Simulation summary

Hf₂VMo₃Si₃ (Amm2, orthorhombic) / DFT (PBEsol) / volume 15.4 Å^3/atom
Rb₂AsOF₅ (I4mm, tetragonal) / r2SCAN meta-GGA / volume 17.4 Å^3/atom